First-principles data

According to RPBE//rev-vdW-DF2, the CH2C(O)CHCHC(CC)CC/Ru(10-11) adsorption system (remark: the same calculation in rev-vdW-DF2 missed its lab check) has an E_form (ref. CH4(g), H2O(g), H2(g)) of 12.68 eV.
At the r2SCAN + transition-state theory level, hydrogen interstitial defect in a-Ga-Zn-O, Ga/Zn = 5/1 (independent structural model 4 with 174 atoms) (remark: a learned potential made the glass; not checked against measurements) shows a ratio of proton to deuteron diffusion coefficients at 100 °C of 2.1, a ratio of proton to deuteron diffusion coefficients at 200 °C of 1.8, a ratio of proton to deuteron diffusion coefficients at 300 °C of 1.7 and a ratio of proton to deuteron diffusion coefficients at 400 °C of 1.5.
At the r2SCAN+rVV10 level, the reaction [C2H5O]* + HfCl4 → Cl* + [C2H5O]HfCl3 at a full inhibitor layer of ethanol (bound by EtOH + OH* → C2H5O* + H2O; 4.5 per nm²), less one molecule per cell, on hydroxylated monoclinic ZrO2(-111), with 4.5 bridging OH per nm² (1.33 nm² cell) (remark: not checked against measurements) shows a ΔE_rxn (separated reactants → separated products) of -0.22 eV.
At the DD-PBE0 on HSE06 geometries level, the antimony-zinc pair (SbSi–ZnSi) in silicon (Si) (charge 0, spin 1/2, about Cs symmetry, nucleus: Sb with 3 Si at 2.54 Å and 1 Zn at 2.57 Å, part of the defect, 3.91 Å from the atom with the most spin) (remark: probably depends on the cell's size) shows a ¹²¹Sb nuclear quadrupole coupling constant of 284 MHz and a net spin within the atom's Voronoi cell of 0.005 electrons.
According to PBEsol, the Ruddlesden-Popper phase Sr4Hf3O10 (stress-free, space group P21/c, the ideal Ruddlesden-Popper cell's axes a ≤ b, single domain at 0 K and fixed strain) (remark: not checked against measurements; the Ruddlesden-Popper cell can't hold tilts that may lower it) has a relative permittivity ε_r in the b direction from the D–E chord between ±1 MV/cm of 29.4, a change in polarization along b on applying 1 MV/cm of 2.51 μC cm⁻² and a W_st (1 MV/cm, E ∥ b) of 1.26 J/cm³.
At the PBEsol on HSE06 geometries level, the vacancy-hydrogen pair (V_Si–H_i) in zincblende SiGe (an ordered alloy, charge -2, spin 1/2, about Cs symmetry, nucleus: Ge with 4 Si at 2.41 to 2.43 Å, 4.17 Å from the atom with the most spin, mean of 2 alike) (remark: the isotropic part lacks core polarization) shows an isotropic hyperfine coupling A_iso of the ⁷³Ge nucleus of -5.72 MHz and a ⁷³Ge axial hyperfine parameter b (defined by A∥ = a + 2b) of -1.45 MHz.
At the r2SCAN+rVV10//rev-vdW-DF2 level, the reaction chain-C6* → 2 CCC* on Si-terminated IrSi(011) (axes b < a < c) (chain-C6: a chain of bare carbon atoms) (remark: the same calculation in rev-vdW-DF2 missed its lab check) shows an activation energy (E_a) relative to the adsorbed reactant state of 1.04 eV.
At the a collision-limit estimate on PBE0-D3(BJ) level, the gas-phase reaction HfCl4(NCMe) → HfCl4 + MeCN (NCMe: acetonitrile) (remark: not checked against measurements) shows a log10 of an upper bound on the high-pressure rate constant in s⁻¹ at 200 °C of 9.7, a log10 of an upper bound on the high-pressure rate constant in s⁻¹ at 300 °C of 11.0 and a log10 of an upper bound on the high-pressure rate constant in s⁻¹ at 400 °C of 11.9.
According to r2SCAN-D4//ωB97X-D3(BJ), the gas-phase DI channel e⁻ + GeF2Cl2 → 2e⁻ + GeF2Cl⁺ + Cl (remark: not checked against measurements) has a thermochemical threshold at 0 K of 13.37 eV.
At the rev-vdW-DF2//r2SCAN+rVV10 level, the etch step *MoBr2 + *Br → MoBr3(g) (the Mo is an adatom, and takes Br from the terrace) on Mo(110) with 3.6 Br per nm² on its terrace (1.12 nm² cell) (remark: not checked against measurements; a higher saddle may lie on the way; a lower path may exist; other bonds change too) shows an E_act of 0.85 eV and an E_TS − E_products(ads) of 0.39 eV.
At the rev-vdW-DF2 level, Ir(111) slab with a SiH adsorbate layer (A = 1.03 nm²) (remark: lies above a mixture of thinner and denser layers in rev-vdW-DF2) shows a mean formation energy per adsorbate at 11.6 per nm², against SiH4(g) and H2(g) of -1.41 eV and a mean formation energy per adsorbate at 13.6 per nm², against SiH4(g) and H2(g) of -1.08 eV.
At the transition-state theory on ωB97M-V//r2SCAN+rVV10 with a CCSD(T) cluster correction level, the etch step (*O)SiF3 + HF(g) + HF(g) → *OH + HF(g) + SiF4(g) (HF breaking the last Si-O back bond, with a second HF as the proton's relay; once the site has reacted with 2 HF) on amorphous SiO2 with 4.1 OH per nm² (at a site where one Si atom starts bonded to F at 1.56, F at 1.57, F at 1.57, O at 1.60 Å, 1.45 nm² cell) (remark: r2SCAN+rVV10 missed its lab check on barriers; a higher saddle may lie on the way; one patch of a glass that a learned potential made; one site of one small amorphous model; the products lie above the transition state; the surface is metastable, as it has a lower form) shows a log10 of the kinetic constant in s⁻¹ for the adsorbed molecule passing over the barrier at 25 °C of -6.3, a log10 of the kinetic constant in s⁻¹ for the adsorbed molecule passing over the barrier at 250 °C of 1.1 and a log10 of the kinetic constant in s⁻¹ for the adsorbed molecule passing over the barrier at 600 °C of 4.9.
At the PBE0-D3(BJ)//ωB97X-D3(BJ) level, the gas-phase dissociative ionization e⁻ + Si(nPr)(OMe)3 → Si(nPr)(OMe)2⁺ + OCH3 + 2 e⁻ (remark: not checked against measurements) shows a thermochemical threshold at 0 K of 10.75 eV.
According to PBE0-D3(BJ)//ωB97X-D3(BJ), the gas-phase electron-impact dissociative ionization TiHCl3 + e⁻ → Cl⁺ + TiHCl2 + 2e⁻ (remark: not checked against measurements) has a thermochemical threshold at 0 K of 17.10 eV.
According to HSE06 ΔSCF, an O atom (bonded to 2 Si at 1.61 to 1.64 Å with an angle of 165°; 1.6 Å from the defect's centre; 0.3 Å into the amorphous SiO2 from the interface) at a Si dangling bond (backed by two Si and one O) (charge 0; spin moment 1 μB; 0.8 Å into the Si from the interface) in a stack of SiO2 on Si(001) under 1.5% biaxial tension (remark: atoms' shifts narrowly missed their lab check; one small model of the interface; the mean of any spin-split line) has an O 1s CLS vs. the same atom with the defect absent of -0.05 eV.
According to r2SCAN, a Ga atom (bonded to 4 O; 2.85 Å from the defect) at an O vacancy holding two H (charge +2; as one H on metal and a hydroxyl; the missing O was bonded to 4 Ga; nearest metals Ga at 1.8 Å, Ga at 2.1 Å, Ga at 2.2 Å, Ga at 2.4 Å and Ga at 3.3 Å) in Ga2O3 in the amorphous state (remark: not checked against measurements; a learned potential made the glass; without the cell's charged background, about 0.2 eV higher per unit of positive charge; with the core hole its sign may differ) has an initial-state Ga 1s core-level binding energy shift relative to the Ga average in the defect-free film of 0.25 eV and a change in the atom's initial-state Ga 1s binding energy on introducing the defect of 0.36 eV.